First-principles data

crystal	symmetry	case	functional	work function φ [eV]
AlNiRhY2	Imm2, #44	(100) slab, 4.1 Å film	PBEsol	3.4
Sc2CoAl3	P63/mmc	(10-10) surface, 13.6 Å film	LDA	3.7